DFT results

Calculations on Ca3CdC4O12 [P-1] with DFT (PBE) (remark: doubtful: the cell and its end members may not have kept one structure) yield a ΔE_mix vs. Pnma CaCO3 and Pnma CdCO3 of -1.525 meV per atom.